When acac(ads) + CH3OH(ads) → Hacac(ads) + CH3O(ads) on Mo(110) (Hacac: acetylacetone (enol), acac: acetylacetonate) is calculated with RPBE//rev-vdW-DF2 (remark: a lower minimum lies just before the saddle), the ΔE‡ from the separately adsorbed reactants is 0.44 eV.
We ran r2SCAN+rVV10//rev-vdW-DF2 on the surface reaction CH3C(CH)CHC(CH3)CH2O* + O* ⟶ CH3C(C)CHC(CH3)CH2O* + OH* on the Ru(0001) slab (remark: the same calculation in rev-vdW-DF2 missed its lab check) and found that its ΔE‡ from the separately adsorbed reactants is 1.56 eV.